Computed values

triclinic MoN$_{2}$F$_{4}$ [P$\bar{1}$] (pressure: 2 GPa) was studied in r2SCAN+rVV10, where its highest spin magnetic moment among all atomic sites equals 1.199 μ_B.
Within sX-LDA, orthorhombic VClBr$_{3}$ [Pmn2$_{1}$] is found to have a highest spin magnetic moment among all atomic sites of 1.349 μ_B.
CuAgCoBr4 [I-4] (+3% uniaxial strain along [110]) was studied in r2SCAN+rVV10, where its highest spin magnetic moment among all atomic sites equals 2.494 μ_B, its energy relative to the unstrained structure equals 0.868 meV atom⁻¹ and its tension-positive uniaxial stress equals 0.356 GPa.
tetragonal FeGa$_{2}$Te$_{4}$ [P$\bar{4}$2m] (uniaxially strained by -1.2% along [001]) was studied in r2SCAN (remark: not the ground state), where its highest spin magnetic moment among all atomic sites equals 3.402 μ_B.
Within r2SCAN, Mn2CoGa [P4mm] (remark: doubtful: a reported test of magnetic order or of stability may not show what is said of it) is found to have a highest spin magnetic moment among all atomic sites of 3.431 μ_B.
monoclinic CoC$_{2}$N$_{2}$SeS [Cm] was studied in HSE06, where its highest spin magnetic moment among all atomic sites equals 2.561 μ_B.
A-gadolinium oxide (shear strain of +3.38% between the [1$\bar{1}$00] and [0001] directions) was studied in PBEsol, where its highest spin magnetic moment among all atomic sites equals 6.838 μ_B, its energy relative to the unstrained structure equals 3.935 meV atom⁻¹ and its shear stress τ equals 2.699 GPa.
Within PBEsol+SOC, Lu3Ni2O6 [I4/mmm] (on the lattice of La3Ni2O6) (remark: doubtful) is found to have a highest spin magnetic moment among all atomic sites of 0.126 μ_B.
Within HSE06, triclinic CuNbVO$_{6}$ [P1] is found to have a highest spin magnetic moment among all atomic sites of 0.767 μ_B.
Within HSE06, Ba2RuZnO6 [Fm-3m] (-1% uniaxial strain along [111]) (remark: not the ground state; doubtful: the cells may be in different spin or electronic states, so their differences needn't come from the stated change) is found to have a highest spin magnetic moment among all atomic sites of 1.168 μ_B, an energy relative to the unstrained structure of -26.83 meV atom⁻¹ and a tension-positive uniaxial stress of -2.115 GPa.
Within rVV10, FeHCl6 [C2/m] (at 2 GPa) (remark: doubtful: two programs disagree under rVV10) is found to have a highest spin magnetic moment among all atomic sites of 2.132 μ_B.
triclinic MnPtO$_{4}$ [P$\bar{1}$] was studied in optB88-vdW+U, where its highest spin magnetic moment among all atomic sites equals 3.221 μ_B.